angelellite (Fe4O3(AsO4)2) [P-1] | r2SCAN+U | ΔE_f: -1.6 eV atom⁻¹
SrCu2Se2 [P-3m1] | r2SCAN | hole effective mass in the ab plane: 0.50 mₑ | c-axis hole effective mass: 1.2 mₑ
Sr2TiPd3As4 [P-4m2] | r2SCAN | relative change in magnetic moment per unit volumetric strain, (dM/M)/(dV/V): 1.24 | modulus of hydrostatic compression: 90.0 GPa
LaRhAl [Pbcm] | r2SCAN | Al 3p electron count per atom (filled states): 2.0 | band center ε_3p − E_F of occupied Al states: -2.75 eV
KTc(SO4)2 [R-3] | r2SCAN | volume magnetization μ_0M: 0.15 T
Ca2MgCu4Ga3 [P-4m2] | r2SCAN | ε″ (interband, 3 eV): 4.6 | ε″ (interband, 5 eV): 4.9
K3NpTi2Se6 [C2/m] | r2SCAN+rVV10 | ΔE_f: -1.5 eV atom⁻¹
MgNi9Ge2 [P4/mmm] | r2SCAN | net magnetic moment μ: 0.2 Bohr magnetons per atom
NiCu [Pmmn] | r2SCAN | cell volume per atom: 11 Å³ per atom
CuRhTe4 [P2/m] | r2SCAN+rVV10 | real part of the dielectric constant at a wavelength of 633 nm: 4.5 | Im(ε) at 633 nm: 25
Mg3NiPd2 [P4/mmm] | r2SCAN | N(E_F): 0.36 per eV per atom
Ba2Mg [P4/mmm] | r2SCAN | ε″ (interband, 3 eV): 5.7 | ε″ (interband, 5 eV): 1.8
Ba3SrY8Cu4O20 [Pm] | r2SCAN | K/μ: 1.94 | longitudinal wave speed c_L: 6.08 km s⁻¹ | speed of sound (transverse waves): 3.36 km s⁻¹ | mean acoustic wave velocity: 3.75 km s⁻¹ | θ_D: 468 K | κ_ph,min: 1.3 W/mK
HoRe2 [P63/mmc] | r2SCAN | intensity reflection coefficient at 450 nm: 55 % | intensity reflection coefficient at 550 nm: 60 % | intensity reflection coefficient at 633 nm: 66 % | intensity reflection coefficient at 650 nm: 66 %
MgMnGe2O6 [P2_1/c] | r2SCAN+U shifted to the HSE06 gap | direct optical absorption onset E_onset at 1 μm⁻¹: 3.56 eV | theoretical onset–gap separation (E_onset − E_gap): 0.77 eV | direct optical absorption onset E_onset at 10 μm⁻¹: 5.36 eV | absorption coefficient at 589 nm from direct transitions: 0.00 per μm | ideal solar cell efficiency for a 0.5 μm thick absorber with direct absorption only: 1.4 %
Pd2PtAu6 [C2/m] | r2SCAN | average Bader volume of Pd: 15.5 Å3 | average Bader volume of Pt: 17.3 Å3 | average Bader volume of Au: 17.2 Å3